First-principles data

Al2Ga2SiO8 (C2/m), Ge substituting for Ga, 1 in 4 | GGA-PBE | energy of substitution 2.71 eV
MoTaS<sub>4</sub> (P-6m2, no. 187) | r²SCAN | near-Fermi-level density of states (DOS, window half-width ≈ 0.4 eV) 0.319 states/eV per atom
zinc-blende BeS (F-43m), (110) surface, 5.2 Å film | PET-MAD-S 1.6+D3(BJ) (machine-learned potential) | specific surface energy 0.91 J m⁻²
Sn<sub>2</sub>CuAu (Pnnm, no. 58), (100) face, t<sub>film</sub> = 10.5 Å | GGA-PBEsol (remark: doubtful) | near-Fermi-level density of states (DOS, window half-width ≈ 0.2 eV) 0.419 states/eV per atom
Sc<sub>2</sub>BaB<sub>2</sub>O<sub>7</sub> (R32, no. 155) | MACE-MPA-0 (machine-learned potential) | compression modulus 74 GPa
NbN (P-3m1), C substituting for N, 1 in 18 | GGA-PBEsol | energy of substitution 1.92 eV
cadmium telluride, (110) film, thickness of about 9 Å, with substitution of the outermost Te by Se | HSE06@PBE | ionisation energy 5.90 eV
W4Ge3Si5 (Amm2) | rSCAN | near-Fermi-level density of states (DOS, window half-width ≈ 0.4 eV) 0.133 states/eV per atom
SnZrSe<sub>4</sub> (P2/m, no. 10) | LDA | formation energy per atom -0.83 eV/atom
IrRu<sub>2</sub> (Immm, no. 71), (100) face, t<sub>film</sub> = 5.4 Å | RPBE | near-Fermi-level density of states (DOS, window half-width ≈ 0.2 eV) 1.316 states/eV per atom
GaInN<sub>2</sub> (P-4m2, no. 115) | GFN1-xTB (tight binding) | Debye temperature (elastic) 350.3 K
orthorhombic InS (Pnnm), (001) surface, 7.9 Å film | GGA-PBEsol | mean nearest-neighbour distance 2.530 Å | film thickness t from the outermost nuclear positions 8.810 Å | min. internuclear distance 2.527 Å
hafnium germanate (Cmmm, no. 65), (100) face, t<sub>film</sub> = 9.8 Å | GGA-PBE | electron affinity 7.06 eV
Cr (Im-3m) | GGA-PBEsol | lattice constant a 2.813 Å | calculated density 7.762 g/cc | mean nearest-neighbour distance 2.436 Å | min. internuclear distance 2.436 Å; vs experiment: a = 2.885 Å (293 K, X-ray diffraction), density 7.19 g/cm³ (bcc, 293 K)
HfTiCN (R3m, no. 160), (11-20) face, t<sub>film</sub> = 6.3 Å | GGA-PBEsol | work function φ 3.48 eV
SrGa2H2 (P-3m1), (11-20) surface, 4.4 Å film | MS2 | theoretical band gap E<sub>g</sub> 0.38 eV
NbZr<sub>2</sub>CN<sub>2</sub> (Imm2, no. 44), (010) face, t<sub>film</sub> = 4.5 Å | r²SCAN | work function φ 2.64 eV
iron palladium (P6<sub>3</sub>/mmc, no. 194), (10-10) face, t<sub>film</sub> = 7.0 Å | r2SCAN+rVV10 | magnetic moment 1.69 μB/atom
Sr2CuO4 (I4/mmm) | GGA-PBEsol | near-Fermi-level density of states (DOS, window half-width ≈ 0.2 eV) 0.603 states/eV per atom
Mo<sub>2</sub>NbTi (Imm2, no. 44) | PET-OMAD-S (machine-learned potential) | formation energy per atom -0.13 eV/atom
WIn<sub>2</sub>O<sub>6</sub> (P4<sub>2</sub>/mnm, no. 136), (001) face, t<sub>film</sub> = 14.5 Å | GGA-PBE | electron affinity 3.51 eV
SnGe<sub>4</sub>Se<sub>2</sub>Te<sub>3</sub> (Cm, no. 8), (010) face, t<sub>film</sub> = 6.2 Å | rSCAN | electron affinity 4.30 eV
B2 RuAl (Pm-3m), neutral Al vacancy, 32-atom cell | LDA | near-Fermi-level density of states (DOS, window half-width ≈ 0.4 eV) 0.846 states/eV per atom
Al4P3As (Cm) | GGA-PBEsol | volume 21.1 Å3/atom
zinc-blende gallium phosphide, (110) face, t<sub>film</sub> = 9.6 Å | GGA-PBEsol | specific surface energy 0.89 J m⁻²; vs experiment: surface energy 1.9 J/m² (zinc-blende, (110) face)
ZnMgNa<sub>4</sub>Si<sub>2</sub>O<sub>8</sub> (P1, no. 1) | revPBE+D3 (remark: doubtful: it includes the strain energy of another functional's geometry) | formation energy per atom -2.29 eV/atom
Ta<sub>3</sub>HfC<sub>4</sub> (R-3m, no. 166), neutral hafnium on the tantalum site (HfTa), +3% biaxial (111) strain, 32-atom supercell, elemental reference states | PET-MAD-S 1.6 (machine-learned potential) | ΔE<sub>f</sub> -1.02 eV
Cd3SeTe2 (P3m1), (11-20) surface, 6.7 Å film | LDA | ionisation energy 5.49 eV
Sn7S2Se5 (C2/m), (100) surface, 8.4 Å film | GGA-PBEsol | specific surface energy 0.36 J m⁻²
scheelite-type YAsO4 (I41/a), (001) surface, 8.4 Å film | PET-MAD-S 1.6 (machine-learned potential) | specific surface energy 0.90 J m⁻²
PtPd2Ni3Si3 (Amm2), neutral Pd vacancy, 36-atom cell | GGA-PBEsol | average nearest-neighbor outward relaxation at the defect site -0.025 Å | maximum displacement of a host atom from its unrelaxed position 0.140 Å
chalcopyrite SnMgAs<sub>2</sub> (I-42d, no. 122), (110) face, t<sub>film</sub> = 4.3 Å | revPBE+D3(BJ) (remark: doubtful: it includes the strain energy of another functional's geometry) | specific surface energy 0.72 J m⁻²